DFT results

* orthorhombic MgCd$_{2}$ZnO$_{4}$ (Imma): r2SCAN mean Bader atomic volume of magnesium 4.8 Å³, mean Bader atomic volume of cadmium 13.3 Å³, mean Bader atomic volume of zinc 9.0 Å³, mean Bader atomic volume of oxygen 12.4 Å³
* TlMnScBr6 (P-31c, #163): r2SCAN+U+rVV10 mean Bader atomic volume of thallium 32.5 Å³, mean Bader atomic volume of manganese 12.2 Å³, mean Bader atomic volume of scandium 10.4 Å³, mean Bader atomic volume of bromine 38.3 Å³
* orthorhombic TaIr$_{2}$ (Cmmm): r2SCAN mean Bader atomic volume of tantalum 11.8 Å³, mean Bader atomic volume of iridium 16.9 Å³
* C14H11BrN2O4 (P-1): r2SCAN+rVV10 mean Bader atomic volume of carbon 9.6 Å³, mean Bader atomic volume of hydrogen 5.7 Å³, mean Bader atomic volume of oxygen 15.6 Å³, mean Bader atomic volume of nitrogen 10.0 Å³, mean Bader atomic volume of bromine 33.6 Å³
* orthorhombic BeCoSi$_{2}$O$_{6}$ (Ibam): r2SCAN+U mean Bader atomic volume of beryllium 1.4 Å³, mean Bader atomic volume of cobalt 12.4 Å³, mean Bader atomic volume of silicon 2.8 Å³, mean Bader atomic volume of oxygen 17.3 Å³
* orthorhombic Cs$_{2}$HgZrSe$_{4}$ (Fddd): r2SCAN+rVV10 mean Bader atomic volume of cesium 40.5 Å³, mean Bader atomic volume of mercury 26.6 Å³, mean Bader atomic volume of zirconium 15.5 Å³, mean Bader atomic volume of selenium 41.7 Å³
* trigonal CdZnSe$_{2}$ (P3m1): r2SCAN+rVV10 mean Bader atomic volume of cadmium 21.3 Å³, mean Bader atomic volume of zinc 15.2 Å³, mean Bader atomic volume of selenium 32.4 Å³
* Mg7Rh2Sn2 (Immm): r2SCAN mean Bader atomic volume of magnesium 7.3 Å³, mean Bader atomic volume of rhodium 42.8 Å³, mean Bader atomic volume of tin 39.3 Å³
* orthorhombic LaRuSb$_{3}$ (Pbcm): r2SCAN+rVV10 mean Bader atomic volume of lanthanum 22.7 Å³, mean Bader atomic volume of ruthenium 18.2 Å³, mean Bader atomic volume of antimony 27.8 Å³
* monoclinic As$_{2}$Se$_{3}$: r2SCAN+rVV10 mean Bader atomic volume of arsenic 21.4 Å³, mean Bader atomic volume of selenium 29.4 Å³
* tetragonal SrIr$_{2}$As$_{2}$ (I4/mmm): r2SCAN mean Bader atomic volume of strontium 19.2 Å³, mean Bader atomic volume of iridium 20.2 Å³, mean Bader atomic volume of arsenic 20.7 Å³
* SnGeSe4 (P-42c): r2SCAN+rVV10 mean Bader atomic volume of tin 21.1 Å³, mean Bader atomic volume of germanium 15.6 Å³, mean Bader atomic volume of selenium 33.6 Å³